First-principles data

Compound, Symmetry, Method, Result
Y4SnC2Bi, P-6m2, r2SCAN, states at Fermi level with spin-orbit coupling 0.39 per eV per atom
rock-salt erbium antimonide, -, r²SCAN+rVV10, states at Fermi level with spin-orbit coupling 0.11 per eV per atom
LaNiPt2, R-3m, r2SCAN, states at Fermi level with spin-orbit coupling 0.61 per eV per atom; cohesive energy with spin-orbit coupling 5.52 eV/atom
ScHfNi2Ga4, Amm2, r2SCAN, states at Fermi level with spin-orbit coupling 0.23 per eV per atom